Hf$_5$GaTe$_2$ (I4/mcm) | DFT-PBE | ΔH$_f$ -0.4 eV/atom
LiSrVS4 (I-4) | DFT-PBE | ΔH$_f$ -1.3 eV/atom
Cs$_2$CuInBr$_6$ (P4/mmm) | HSEsol | ΔH$_f$ -1.3 eV/atom
Cs2WO4 (Fd-3m) | r²SCAN+rVV10 | ΔH$_f$ -2.3 eV/atom
PbFe2O4 (I-4) | r²SCAN+U | ΔH$_f$ -1.5 eV/atom
AcCmIn2Po4 (I-4m2) | DFT-r2SCAN | ΔH$_f$ -0.9 eV/atom
Rb2CuSb (Cmcm) | r²SCAN+rVV10 | ΔH$_f$ -0.4 eV/atom
Sr$_2$AlSbO$_6$ (R$\bar{3}$m) | DFT-r2SCAN | ΔH$_f$ -2.7 eV/atom
LiTiVO$_4$ (Imma) | r²SCAN+U | ΔH$_f$ -2.8 eV/atom
BeC$_4$O (P3m1) | DFT-PBE | ΔH$_f$ -0.4 eV/atom
RbCr$_2$F$_6$ (P2$_1$/c) | r²SCAN+U | ΔH$_f$ -3.0 eV/atom
Tl4SnS3 (Cc) | r²SCAN+rVV10 | ΔH$_f$ -0.4 eV/atom
LiYMg$_2$ (Fm$\bar{3}$m) | DFT-r2SCAN | ΔH$_f$ 0.0 eV/atom
Hf$_3$AlN (Pm$\bar{3}$m) | DFT-PBE | ΔH$_f$ -0.8 eV/atom
Li4Cr3O8 (C2) | r²SCAN+U | ΔH$_f$ -2.1 eV/atom
Ac$_3$SbSe$_3$ (R3c) | r²SCAN+rVV10 | ΔH$_f$ -2.1 eV/atom